r2SCAN+rVV10 predicts that the reaction Al-O + HF → Al-F + H-O of one molecule with one Al-O bond in non-crystalline Al2O3 (one bond chosen for product stability, 1.68 Å long, coordination 4 O at the attacked Al and 2 Al at the leaving O, angle at that O 125°) (remark: a learned potential made the glass; other bonds change too; the molecule falls apart with no barrier; the attacked bond doesn't fully break) has a zero-point correction to the reaction energy (from the free gas and the empty glass) of 0.12 eV.

r2SCAN+rVV10//rev-vdW-DF2 predicts that the reaction Ru(EtCp)(dmpd)* + O* → Ru(dmpd)* + cyclo[C(CH2CH3)(O)CHCHCHCH]* on Ru(0001) (dmpd: 2,4-dimethylpentadienyl) (remark: the same calculation in rev-vdW-DF2 missed its lab check; an adsorbed state has a lower form, perhaps behind a barrier; a lower path, on which other bonds change too, may exist; a lower minimum lies just before the saddle; only an estimate, as no saddle converged) has an activation barrier from the separately adsorbed reactants of 2.69 eV.

transition-state theory on optB88-vdW//r2SCAN+rVV10 predicts that bis(ethylbenzene)molybdenum adsorbed on a full inhibitor layer of acetic acid (bound by AcOH → C2H3O2* + ½ H2; 7.4 per nm²) on clean W(110) (1.48 nm² supercell) (remark: not checked against measurements; with estimated vibrations) has a Arrhenius activation energy of molecular desorption (250 °C) of 0.82 eV, a log10 of the rate constant of molecular desorption in s⁻¹ (150 °C) of 8.7, a log10 of the rate constant of molecular desorption in s⁻¹ (250 °C) of 10.6 and a log10 of the rate constant of molecular desorption in s⁻¹ (350 °C) of 11.8.

HSE06 predicts that W on Zr's site in a stack of orthorhombic Hf0.5Zr0.5O2 between W(001) electrodes with 6.0 more O per nm² (2.6 Å from the electrode's outer plane at interface 1, at a site bonded to 7 O, 7.5×10¹³ per cm²) (remark: one site in one model) has a number of Bader electrons that the electrode gains from the defect of 0.19 and a Bader charge of the W atom of 2.44 e.

HSE06 gives the tetragonal P42/nmc phase of HfO2 with Si on 6.25% of the cation sublattice and charge-uncompensated vacancies on 1.56% of the O sublattice (zero stress, one Hf30Si2O63 special quasirandom structure (SQS)) (remark: the same calculation in r2SCAN+rVV10 missed its lab check; the tetragonal cell is distorted, and is tetragonal only on average) a mean static permittivity (at fixed strain) of 46.3, a lowest principal static permittivity (at fixed strain) of 19.3, a middle principal static permittivity (at fixed strain) of 36.4 and a highest principal static permittivity (at fixed strain) of 83.0.

r2SCAN predicts that wurtzite AlN with Sc on 50% of the cation sites ((0001) film at -3% biaxial strain, one quasi-random Al24Sc24N48 cell, single domain) (remark: not checked against measurements) has a piezoelectric constant e33 of 2.16 C/m², a piezoelectric constant e31 of -0.76 C/m², a piezoelectric constant e15 of -0.32 C/m² and a piezoelectric constant e31,f of a clamped film of -2.24 C/m².

rev-vdW-DF2 gives EtCpH adsorbed on Al/Co-terminated CoAl(110) (EtCpH: 1-ethylcyclopentadiene) a zero-point energy change on adsorption of -0.01 eV, a net Bader charge on the adsorbate of -0.80 e, a work function change on adsorption (one adsorbate per 0.91 nm²) of -1.12 eV and a highest harmonic wavenumber of the adsorbate of 3042 cm-1.

scalar-relativistic r2SCAN gives a single gas-phase pair of neutral K and Bi atoms (lowest state found, impact parameter b = 0, vs. Ecm) (remark: not checked against measurements; lacks spin-orbit coupling, which matters here) a distance of closest approach (at 1 eV) of 2.415 Å, a distance of closest approach (at 3 eV) of 2.185 Å, a distance of closest approach (at 10 eV) of 1.824 Å, a distance of closest approach (at 30 eV) of 1.514 Å and a distance of closest approach (at 100 eV) of 1.184 Å.

transition-state theory on optB88-vdW//r2SCAN+rVV10 predicts that methoxytrimethylsilane adsorbed on clean Mo(110) (1.12 nm² supercell) (remark: not checked against measurements) has a Arrhenius activation energy of molecular desorption (250 °C) of 0.86 eV, a log10 of the rate constant of molecular desorption in s⁻¹ (150 °C) of 7.8, a log10 of the rate constant of molecular desorption in s⁻¹ (250 °C) of 9.7, a log10 of the rate constant of molecular desorption in s⁻¹ (350 °C) of 11.0 and a log10 of the rate constant of molecular desorption in s⁻¹ (450 °C) of 12.0.

LC-ωPBE-D3(BJ)/SMD//B3LYP-D4 gives the aqueous cleavage of the Si-N bond of Si(NH2)2(OH)-NHSiH3 (a cluster model of silicon nitride) by water (helped by acetic acid) (3 additional explicit water molecules, 1 M etchant, associative mechanism) (remark: this method missed its lab check; the change with temperature is unreliable; probably overstates the barrier, as another protonated group would leave first; ωB97M-V's Si-N barriers are far below those from measured etch rates) a log10 of the Eyring rate per bond in s⁻¹ (80 °C, 1 mol/L of etchant) of 7.0.

B3LYP-D4/C-PCM with 12 explicit outer waters predicts that [PbF(H2O)3]⁺(aq) (SS-4 geometry, singlet spin state) has a mean bond length from Pb to F of 2.290 Å, a mean bond length from Pb to water of 2.581 Å, a number of hydrogen bonds donated to the outer waters of 6 and a number of hydrogen bonds accepted from the outer waters of 5.

ωB97X-D3(BJ) predicts that the gas-phase ligand exchange GaF3 + SiH2Cl2 → GaHF2 + SiHCl2F has an activation entropy at 298 K and 1 bar (from separated reactants, singlet path) of -162.5 J/(mol K) and a zero-point contribution to the activation enthalpy (from separated reactants, singlet path) of 3.9 kJ/mol.

scalar-relativistic r2SCAN gives a single gas-phase pair of neutral Mg and Hg atoms (putative electronic ground state) a highest occupied orbital energy (2 Å apart) of -3.98 eV, a highest occupied orbital energy (2.2 Å apart) of -4.08 eV, a highest occupied orbital energy (2.4 Å apart) of -4.20 eV, a highest occupied orbital energy (2.6 Å apart) of -4.31 eV, a highest occupied orbital energy (2.8 Å apart) of -4.42 eV and a highest occupied orbital energy (3 Å apart) of -4.52 eV.

r2SCAN gives an O atom (neighbours Ga at 1.87 Å (which has 3 O), In at 2.12 Å (6 O), In at 2.21 Å (6 O); 3.26 Å from the defect) at an O vacancy holding one H (charge 0; as H on metal; the missing O was bonded to 2 Ga and 1 Zn; nearest metals Zn at 1.8 Å, Ga at 1.9 Å, Ga at 1.9 Å, Zn at 3.2 Å and In at 3.3 Å) in amorphous InGaZnO4 (a-InGaZnO4) (remark: not checked against measurements; a learned potential made the glass; it may ionize in a larger cell; this form is never the stable one in HSE06) an isotropic ¹⁷O hyperfine coupling of -57.8 MHz, a principal ¹⁷O hyperfine value (smallest in size) of -51.4 MHz, a principal ¹⁷O hyperfine value (middle in size) of -51.7 MHz and a principal ¹⁷O hyperfine value (largest in size) of -70.4 MHz.

B2GP-PLYP-D3(BJ)//ωB97X-D3(BJ) gives gaseous ZrCl(OH) (name: chloro(hydroxo)zirconium) (remark: not checked against measurements; a ground state's spin is unsure) an adiabatic ionization energy of 6.69 eV, a vertical electron affinity of 0.88 eV and an adiabatic electron affinity of 1.03 eV.

r2SCAN-D4//ωB97X-D3(BJ) predicts that the gas-phase dissociation MoO2Me → Mo(O)Me + O (remark: not checked against measurements) has a bond dissociation energy at 0 K of 6.76 eV.

LDA predicts that monoclinic (P21/c) Hf0.5Zr0.5O2 with La on 6.25% of the cation sites and compensating vacancies on 1.56% of the O sites (clamped to the polar phase's (001) plane at -2% biaxial strain, in its own lowest orientation, one quasi-random Hf15Zr15La2O63 cell) (remark: not checked against measurements) has an energy relative to the polar Pca21 film of -5.1 meV per formula unit.

ωB97X-D3(BJ) gives the transition state of the gas-phase oxidative addition Ru(dmbd)(CO)2 + HCl → RuH(dmbd)Cl(CO)2 (singlet path, step 2 of 2; dmbd: 2,3-dimethylbutadiene) a magnitude of the imaginary frequency of 689 cm-1 and a total Hirshfeld charge on the first reactant's atoms of 0.17 e.

HSE06 predicts that interstitial Ag in zinc-blende GeSi (F-43m) has a distance from the Ag atom to its nearest neighbour, Si (charge +1) of 2.50 Å.

rev-vdW-DF2 gives an adsorbed O atom on IrAl(110) with mixed Al–Ir termination (oxygen coverage of 2.0 nm⁻², most stable position) a largest displacement of a host atom of 0.12 Å and a strain energy of the host lattice of 0.18 eV.

r2SCAN+rVV10 predicts that a free-standing (010) film of 4 cation layers cut from polar orthorhombic (Pca21) Hf0.5Zr0.5O2 (polar axis c, Hf and Zr in alternate planes, with 2 × (O replaced by 2 F) on each face per 27 Å² cell) (remark: not checked against measurements; it may have no barrier to the lower form; only metastable) has a mean bond length of F bound to 1 cation (at the face with the higher vacuum level) of 1.87 Å, a mean Bader charge of F bound to 1 cation (at the face with the higher vacuum level) of -0.63 e, a mean bond length of F bound to 2 cations (at the face with the higher vacuum level) of 2.17 Å, a mean Bader charge of F bound to 2 cations (at the face with the higher vacuum level) of -0.76 e, a mean bond length of O bound to 4 cations (at the face with the higher vacuum level) of 2.18 Å and a mean Bader charge of O bound to 4 cations (at the face with the higher vacuum level) of -1.34 e.

r2SCAN+rVV10 predicts that the reaction Si-C + HCl → Si-Cl + H-C of one molecule with one Si-C bond in amorphous organosilicate dielectric (SiCOH) with a CH2 bridge fraction of 0.25 (model composition Si32C16O48H32) (representative scissile bond of 1.84 Å, attacked Si center bearing 3 O and 1 C, departing C bearing 2 H and 2 Si, angled 105°, 106° and 132° from that bond) (remark: the glass is a bond-switching model) has a zero-point correction to the energy of the molecule beside the bond before it reacts (relative to the free gas and the empty glass) of 0.04 eV, a zero-point correction to the transition-state energy (relative to the free gas and the empty glass) of 0.10 eV and a zero-point correction to the reaction energy (from the free gas and the empty glass) of 0.17 eV.

r2SCAN-D4//ωB97X-D3(BJ) predicts that gas-phase SiH3⁺ formation via e⁻ + GeH3(SiH3) → GeH3 + SiH3⁺ + 2e⁻ (remark: not checked against measurements) has a thermochemical threshold energy at 0 K of 11.27 eV.

r2SCAN predicts that a pair of H atoms occupying interstitial sites in Al (Fm-3m) (supercell size: 108 sites) (remark: not checked against measurements) has a binding energy (of the most stable configuration found, positive if they attract) of 0.091 eV.